Task: estimate the DFT (r2SCAN) result for K$_2$CdSnS$_4$ (space group I-42m) (at 4.5 GPa) (remark: without LO-TO splitting).
Answer: highest phonon wavenumber at q = 0 (without LO–TO splitting) 373 1/cm